First-principles data

Hf2CoCu (Fm-3m) | PBE | total magnetic moment per atom: 0.00 μ_B/atom
Ba2ZrN2 (P-3m1) | vdW-DF-cx | total magnetic moment per atom: 0.00 μ_B/atom
BeMnO3 (C2/m) | r2SCAN+U | total magnetic moment per atom: 0.00 μ_B/atom
Ta3V3IrAu (R3) | r2SCAN | total magnetic moment per atom: 0.08 μ_B/atom